Relaxed structures from a DFT study of Al(CH3)2 adsorbed on Al-terminated RuAl(100) precovered with 1.9 tmm per nm²

They can include metastable forms and reference structures, such as a clean host or a free molecule. Learned potentials proposed many of the starting structures, and made any amorphous part.

A slab (Al49C10H18Ru36), relaxed in rev-vdW-DF2 with the first 48 atoms held:
113
Lattice="10.7907 0 0 -4.1503 9.9606 0 0 0 25" pbc="T T F"
Al 0 0 6
Al 4.15 0.83 6
Al 8.3 1.66 6
Al 1.66 2.49 6
Al 5.81 3.32 6
Al -0.83 4.15 6
Al 3.32 4.98 6
Al 7.471 5.81 6
Al 0.83 6.64 6
Al 4.98 7.471 6
Al -1.66 8.3 6
Al 2.49 9.131 6
Ru 2.075 0.415 7.496
Ru 6.225 1.245 7.496
Ru -0.415 2.075 7.496
Ru 3.735 2.905 7.496
Ru 7.886 3.735 7.496
Ru 1.245 4.565 7.496
Ru 5.395 5.395 7.496
Ru -1.245 6.225 7.496
Ru 2.905 7.056 7.496
Ru 7.055 7.886 7.496
Ru 0.415 8.716 7.496
Ru 4.565 9.546 7.496
Al 0 0 8.993
Al 4.15 0.83 8.993
Al 8.3 1.66 8.993
Al 1.66 2.49 8.993
Al 5.81 3.32 8.993
Al -0.83 4.15 8.993
Al 3.32 4.98 8.993
Al 7.471 5.81 8.993
Al 0.83 6.64 8.993
Al 4.98 7.471 8.993
Al -1.66 8.3 8.993
Al 2.49 9.131 8.993
Ru 2.075 0.415 10.489
Ru 6.225 1.245 10.489
Ru -0.415 2.075 10.489
Ru 3.735 2.905 10.489
Ru 7.886 3.735 10.489
Ru 1.245 4.565 10.489
Ru 5.395 5.395 10.489
Ru -1.245 6.225 10.489
Ru 2.905 7.056 10.489
Ru 7.055 7.886 10.489
Ru 0.415 8.716 10.489
Ru 4.565 9.546 10.489
Al 8.335 1.661 11.943
Al 5.791 3.313 11.945
Al 0.05 0.022 12.03
Al 4.108 0.788 12.017
Al 1.673 2.438 12.013
Al -0.847 4.133 11.962
Al 3.314 4.991 11.95
Al 7.48 5.843 11.958
Al 0.837 6.677 11.991
Al 4.986 7.455 11.97
Al 2.453 9.118 11.983
Al -1.656 8.345 12.053
Ru 6.255 1.236 13.45
Ru 1.208 4.561 13.428
Ru 4.565 9.512 13.438
Ru -0.37 2.09 13.547
Ru 3.706 2.894 13.512
Ru 7.873 3.734 13.458
Ru 5.391 5.392 13.463
Ru -1.204 6.203 13.501
Ru 2.901 7.098 13.527
Ru 7.029 7.939 13.558
Ru 0.429 8.68 13.65
Ru 2.026 0.441 14.081
Al 8.317 1.662 14.679
Al 5.808 3.324 14.747
Al 3.303 5.002 14.684
Al 7.459 5.809 14.694
Al 4.324 0.882 14.791
Al -0.909 4.148 14.916
Al 4.973 7.409 14.932
Al -1.679 8.081 14.941
Al 0.895 6.536 15.001
Al 2.578 9.157 14.998
Al 10.542 0.017 15.094
Al 1.61 2.719 15.08
Al 2.371 0.126 16.508
H -2.04 7.086 16.909
C 1.473 3.425 17.105
C -0.843 4.262 17.051
C 1.012 5.91 17.056
C 4.91 7.534 17.073
C 3.164 9.289 17.065
C 5.627 9.902 17.125
C 0.551 4.544 17.162
C 4.554 8.912 17.18
H -1.534 5.059 17.349
C -1.869 8.122 17.252
H 7.087 0.354 17.385
H 9.446 0.959 17.384
H -1.164 3.271 17.395
H 2.492 3.676 17.427
H 2.058 6.051 17.362
H 4.152 6.808 17.389
H 5.922 7.263 17.394
H 2.477 8.563 17.526
H 0.357 6.627 17.566
H 1.094 2.559 17.666
H 6.46 9.615 17.785
H -0.984 8.086 17.902
H -2.745 8.317 17.898
H 3.663 1.925 17.95
C 3.259 0.915 18.102
H 4.094 0.254 18.387
H 2.573 0.959 18.966

A slab (Al49C10H18Ru36), relaxed in rev-vdW-DF2 with the first 48 atoms held:
113
Lattice="10.7907 0 0 -4.1503 9.9606 0 0 0 25" pbc="T T F"
Al 0 0 6
Al 4.15 0.83 6
Al 8.3 1.66 6
Al 1.66 2.49 6
Al 5.81 3.32 6
Al -0.83 4.15 6
Al 3.32 4.98 6
Al 7.471 5.81 6
Al 0.83 6.64 6
Al 4.98 7.471 6
Al -1.66 8.3 6
Al 2.49 9.131 6
Ru 2.075 0.415 7.496
Ru 6.225 1.245 7.496
Ru -0.415 2.075 7.496
Ru 3.735 2.905 7.496
Ru 7.886 3.735 7.496
Ru 1.245 4.565 7.496
Ru 5.395 5.395 7.496
Ru -1.245 6.225 7.496
Ru 2.905 7.056 7.496
Ru 7.055 7.886 7.496
Ru 0.415 8.716 7.496
Ru 4.565 9.546 7.496
Al 0 0 8.993
Al 4.15 0.83 8.993
Al 8.3 1.66 8.993
Al 1.66 2.49 8.993
Al 5.81 3.32 8.993
Al -0.83 4.15 8.993
Al 3.32 4.98 8.993
Al 7.471 5.81 8.993
Al 0.83 6.64 8.993
Al 4.98 7.471 8.993
Al -1.66 8.3 8.993
Al 2.49 9.131 8.993
Ru 2.075 0.415 10.489
Ru 6.225 1.245 10.489
Ru -0.415 2.075 10.489
Ru 3.735 2.905 10.489
Ru 7.886 3.735 10.489
Ru 1.245 4.565 10.489
Ru 5.395 5.395 10.489
Ru -1.245 6.225 10.489
Ru 2.905 7.056 10.489
Ru 7.055 7.886 10.489
Ru 0.415 8.716 10.489
Ru 4.565 9.546 10.489
Al 0.023 0.002 12.008
Al 4.124 0.843 11.99
Al 8.325 1.695 11.968
Al 1.644 2.438 11.998
Al 5.814 3.349 11.977
Al -0.839 4.144 11.985
Al 3.341 4.973 11.971
Al 7.446 5.803 12.001
Al 0.82 6.655 11.959
Al 5.012 7.478 11.985
Al -1.666 8.301 11.993
Al 2.478 9.095 11.957
Ru 6.25 1.218 13.423
Ru 1.259 4.525 13.432
Ru 3.694 2.918 13.533
Ru -1.266 6.209 13.521
Ru 2.932 7.03 13.492
Ru 0.424 8.768 13.526
Ru 4.518 9.59 13.461
Ru 2.111 0.398 13.584
Ru -0.448 2.099 13.595
Ru 7.94 3.727 13.564
Ru 5.347 5.421 13.57
Ru 7.093 7.861 13.599
Al 5.804 3.308 14.688
Al 0.835 6.637 14.664
Al 10.712 0.013 14.812
Al 4.943 7.564 14.843
Al 7.461 5.711 14.901
Al -1.572 8.3 14.897
Al 2.491 9.06 14.912
Al 4.277 0.906 14.993
Al 8.208 1.663 15.015
Al 1.656 2.415 14.959
Al -0.706 4.202 15.012
Al 3.208 4.973 15.016
Al 7.111 7.793 16.465
H -0.777 8.393 16.91
C 5.034 1.121 17.027
C 2.492 4.882 17.049
H 7.822 4.903 16.997
C 2.469 9.184 17.038
C 6.399 0.631 17.128
C 7.549 1.512 17.054
C 1.608 2.575 17.09
C 1.356 3.976 17.149
C -0.024 4.428 17.051
C 7.174 5.784 17.184
C -1.84 8.462 17.237
H 4.922 2.182 17.3
H 6.153 5.407 17.343
H -0.175 5.482 17.326
H 2.27 5.919 17.34
H 0.788 1.915 17.397
H 2.594 2.24 17.426
H 7.349 2.54 17.387
H 1.636 8.541 17.351
H 3.45 8.818 17.365
H 4.327 0.504 17.602
H 8.436 1.098 17.556
H -0.714 3.78 17.614
H 3.371 4.511 17.6
H -1.978 9.507 17.551
H -1.839 7.823 18.139
H 7.552 6.143 18.159

A slab (Al49C10H18Ru36), relaxed in rev-vdW-DF2 with the first 48 atoms held:
113
Lattice="10.7907 0 0 -4.1503 9.9606 0 0 0 25" pbc="T T F"
Al 0 0 6
Al 4.15 0.83 6
Al 8.3 1.66 6
Al 1.66 2.49 6
Al 5.81 3.32 6
Al -0.83 4.15 6
Al 3.32 4.98 6
Al 7.471 5.81 6
Al 0.83 6.64 6
Al 4.98 7.471 6
Al -1.66 8.3 6
Al 2.49 9.131 6
Ru 2.075 0.415 7.496
Ru 6.225 1.245 7.496
Ru -0.415 2.075 7.496
Ru 3.735 2.905 7.496
Ru 7.886 3.735 7.496
Ru 1.245 4.565 7.496
Ru 5.395 5.395 7.496
Ru -1.245 6.225 7.496
Ru 2.905 7.056 7.496
Ru 7.055 7.886 7.496
Ru 0.415 8.716 7.496
Ru 4.565 9.546 7.496
Al 0 0 8.993
Al 4.15 0.83 8.993
Al 8.3 1.66 8.993
Al 1.66 2.49 8.993
Al 5.81 3.32 8.993
Al -0.83 4.15 8.993
Al 3.32 4.98 8.993
Al 7.471 5.81 8.993
Al 0.83 6.64 8.993
Al 4.98 7.471 8.993
Al -1.66 8.3 8.993
Al 2.49 9.131 8.993
Ru 2.075 0.415 10.489
Ru 6.225 1.245 10.489
Ru -0.415 2.075 10.489
Ru 3.735 2.905 10.489
Ru 7.886 3.735 10.489
Ru 1.245 4.565 10.489
Ru 5.395 5.395 10.489
Ru -1.245 6.225 10.489
Ru 2.905 7.056 10.489
Ru 7.055 7.886 10.489
Ru 0.415 8.716 10.489
Ru 4.565 9.546 10.489
Al 3.317 4.971 11.947
Al 0.019 0.012 11.982
Al 4.152 0.789 12.046
Al 8.287 1.659 11.97
Al 1.687 2.463 11.98
Al 5.8 3.273 11.977
Al -0.85 4.144 11.963
Al 7.493 5.84 11.956
Al 0.829 6.668 11.984
Al 4.978 7.47 11.954
Al -1.645 8.327 12.007
Al 2.451 9.163 12.011
Ru 1.213 4.557 13.43
Ru 5.401 5.418 13.436
Ru 4.57 9.522 13.435
Ru -0.352 2.094 13.515
Ru 3.724 2.862 13.53
Ru 7.876 3.747 13.464
Ru -1.199 6.212 13.525
Ru 2.9 7.063 13.507
Ru 7.026 7.927 13.533
Ru 2.002 0.442 13.649
Ru 0.448 8.675 13.625
Ru 6.207 1.232 13.859
Al 8.419 1.678 14.688
Al 3.31 4.969 14.669
Al 7.486 5.827 14.722
Al 5.786 3.467 14.763
Al -1.676 8.266 14.785
Al -0.884 4.132 14.919
Al 4.977 7.418 14.89
Al 10.653 0.013 15.025
Al 4.011 0.758 14.963
Al 1.652 2.626 15.025
Al 0.894 6.526 15.013
Al 2.626 9.022 14.96
Al 6.116 1.189 16.438
H 3.282 0.23 16.975
C 5.009 7.491 17.045
C 1.564 3.342 17.064
C -0.757 4.169 17.051
C 0.637 4.457 17.15
C 1.059 5.843 17.061
C 5.728 9.852 17.097
C 4.675 8.864 17.167
C 3.236 9.223 17.177
C 4.252 0.672 17.269
H 2.597 3.588 17.349
H 6.039 7.214 17.294
H 9.579 0.909 17.383
H -1.055 3.168 17.381
H -1.449 4.956 17.374
H 2.1 6.012 17.373
H 4.262 6.76 17.371
H 2.619 8.386 17.54
H 1.209 2.455 17.611
H 0.378 6.527 17.589
H 6.639 9.546 17.631
H 6.141 3.492 17.666
C 6.673 2.531 17.804
H 7.745 2.772 17.806
H 7.26 0.085 17.91
H 4.004 1.558 17.875
H 0.525 9.861 17.941
H 6.403 2.172 18.814

A slab (Al49C10H18Ru36), relaxed in rev-vdW-DF2 with the first 48 atoms held:
113
Lattice="10.7907 0 0 -4.1503 9.9606 0 0 0 25" pbc="T T F"
Al 0 0 6
Al 4.15 0.83 6
Al 8.3 1.66 6
Al 1.66 2.49 6
Al 5.81 3.32 6
Al -0.83 4.15 6
Al 3.32 4.98 6
Al 7.471 5.81 6
Al 0.83 6.64 6
Al 4.98 7.471 6
Al -1.66 8.3 6
Al 2.49 9.131 6
Ru 2.075 0.415 7.496
Ru 6.225 1.245 7.496
Ru -0.415 2.075 7.496
Ru 3.735 2.905 7.496
Ru 7.886 3.735 7.496
Ru 1.245 4.565 7.496
Ru 5.395 5.395 7.496
Ru -1.245 6.225 7.496
Ru 2.905 7.056 7.496
Ru 7.055 7.886 7.496
Ru 0.415 8.716 7.496
Ru 4.565 9.546 7.496
Al 0 0 8.993
Al 4.15 0.83 8.993
Al 8.3 1.66 8.993
Al 1.66 2.49 8.993
Al 5.81 3.32 8.993
Al -0.83 4.15 8.993
Al 3.32 4.98 8.993
Al 7.471 5.81 8.993
Al 0.83 6.64 8.993
Al 4.98 7.471 8.993
Al -1.66 8.3 8.993
Al 2.49 9.131 8.993
Ru 2.075 0.415 10.489
Ru 6.225 1.245 10.489
Ru -0.415 2.075 10.489
Ru 3.735 2.905 10.489
Ru 7.886 3.735 10.489
Ru 1.245 4.565 10.489
Ru 5.395 5.395 10.489
Ru -1.245 6.225 10.489
Ru 2.905 7.056 10.489
Ru 7.055 7.886 10.489
Ru 0.415 8.716 10.489
Ru 4.565 9.546 10.489
Al 0.815 6.638 11.94
Al -1.66 8.288 11.94
Al 10.771 0.022 11.979
Al 4.176 0.859 11.976
Al 8.281 1.689 12.045
Al 1.655 2.472 11.97
Al 5.845 3.312 12.031
Al -0.852 4.118 12
Al 3.35 4.967 11.965
Al 7.458 5.77 11.992
Al 4.961 7.483 11.966
Al 2.512 9.167 11.989
Ru 1.259 4.536 13.432
Ru 7.025 7.869 13.433
Ru 0.425 8.734 13.45
Ru 2.041 0.403 13.467
Ru 3.714 2.932 13.515
Ru -1.27 6.195 13.502
Ru 2.911 7.008 13.462
Ru 4.6 9.562 13.538
Ru -0.374 2.069 13.593
Ru 7.937 3.788 13.643
Ru 5.375 5.456 13.555
Ru 6.24 1.256 13.892
Al 0.816 6.638 14.678
Al -1.66 8.285 14.68
Al 4.003 0.813 14.755
Al 5.773 3.489 14.822
Al 2.526 8.963 14.779
Al 8.475 1.702 14.948
Al 1.672 2.44 14.945
Al 4.927 7.486 14.94
Al -0.691 4.205 15.022
Al 3.215 4.975 14.989
Al 7.461 5.926 15.029
Al -4.089 9.841 14.987
Al 6.368 1.222 16.416
H 9.229 1.861 17.014
C 0.033 4.461 17.049
C 2.543 4.898 17.039
C 6.931 9.153 17.033
C 1.654 2.595 17.077
C 1.407 3.999 17.144
C 7.384 6.645 17.061
C 5.076 7.523 17.073
C 6.478 7.777 17.146
C 8.185 1.653 17.317
H -0.104 5.523 17.301
H 2.328 5.935 17.332
H -2.37 6.872 17.347
H -2.804 9.305 17.302
H 0.84 1.941 17.409
H 2.641 2.26 17.415
H 4.741 6.537 17.41
H 4.415 8.337 17.394
H -0.661 3.842 17.636
H 3.428 4.516 17.571
H 7.015 5.764 17.608
H 6.29 9.846 17.597
H 4.175 0.52 17.704
H 7.896 2.535 17.917
H 8.266 0.787 17.998
C 5.166 0.925 17.969
H 4.999 1.86 18.53
H 5.63 0.205 18.665

A slab (Al48C8H12Ru36), relaxed in rev-vdW-DF2 with the first 48 atoms held:
104
Lattice="10.7907 0 0 -4.1503 9.9606 0 0 0 25" pbc="T T F"
Al 0 0 6
Al 4.15 0.83 6
Al 8.3 1.66 6
Al 1.66 2.49 6
Al 5.81 3.32 6
Al -0.83 4.15 6
Al 3.32 4.98 6
Al 7.471 5.81 6
Al 0.83 6.64 6
Al 4.98 7.471 6
Al -1.66 8.3 6
Al 2.49 9.131 6
Ru 2.075 0.415 7.496
Ru 6.225 1.245 7.496
Ru -0.415 2.075 7.496
Ru 3.735 2.905 7.496
Ru 7.886 3.735 7.496
Ru 1.245 4.565 7.496
Ru 5.395 5.395 7.496
Ru -1.245 6.225 7.496
Ru 2.905 7.056 7.496
Ru 7.055 7.886 7.496
Ru 0.415 8.716 7.496
Ru 4.565 9.546 7.496
Al 0 0 8.993
Al 4.15 0.83 8.993
Al 8.3 1.66 8.993
Al 1.66 2.49 8.993
Al 5.81 3.32 8.993
Al -0.83 4.15 8.993
Al 3.32 4.98 8.993
Al 7.471 5.81 8.993
Al 0.83 6.64 8.993
Al 4.98 7.471 8.993
Al -1.66 8.3 8.993
Al 2.49 9.131 8.993
Ru 2.075 0.415 10.489
Ru 6.225 1.245 10.489
Ru -0.415 2.075 10.489
Ru 3.735 2.905 10.489
Ru 7.886 3.735 10.489
Ru 1.245 4.565 10.489
Ru 5.395 5.395 10.489
Ru -1.245 6.225 10.489
Ru 2.905 7.056 10.489
Ru 7.055 7.886 10.489
Ru 0.415 8.716 10.489
Ru 4.565 9.546 10.489
Al 0.025 0.014 11.993
Al 4.122 0.789 12.006
Al 8.309 1.665 11.957
Al 1.671 2.463 11.986
Al 5.799 3.304 11.958
Al -0.852 4.146 11.975
Al 3.321 4.99 11.958
Al 7.488 5.838 11.969
Al 0.833 6.668 11.993
Al 4.985 7.449 11.975
Al -1.643 8.328 12.016
Al 2.46 9.13 11.986
Ru 1.213 4.559 13.438
Ru 4.57 9.514 13.438
Ru 6.213 1.222 13.514
Ru -0.376 2.088 13.538
Ru 3.718 2.886 13.515
Ru 7.872 3.744 13.483
Ru 5.408 5.387 13.484
Ru -1.199 6.224 13.546
Ru 2.901 7.097 13.539
Ru 7.035 7.929 13.547
Ru 2.014 0.45 13.653
Ru 0.47 8.674 13.652
Al 8.314 1.653 14.683
Al 3.308 4.991 14.684
Al 7.484 5.831 14.739
Al 4.142 0.818 14.819
Al 5.805 3.314 14.769
Al -1.665 8.295 14.813
Al -0.888 4.126 14.925
Al 4.979 7.409 14.926
Al 10.65 0.021 15.037
Al 1.645 2.618 15.036
Al 0.901 6.519 15.037
Al 2.613 9.167 15.035
C 1.535 3.325 17.07
C -0.788 4.163 17.054
C 1.041 5.824 17.076
C 4.98 7.519 17.055
C 3.304 9.335 17.07
C 5.799 9.849 17.076
C 0.609 4.44 17.159
C 4.691 8.914 17.159
H 7.274 0.415 17.375
H 9.697 0.911 17.389
H -1.113 3.169 17.38
H 2.565 3.565 17.371
H -1.469 4.964 17.366
H 2.079 5.99 17.394
H 4.192 6.831 17.384
H 5.983 7.205 17.365
H 1.173 2.43 17.599
H 0.362 6.513 17.6
H 2.619 8.652 17.596
H 6.696 9.493 17.604
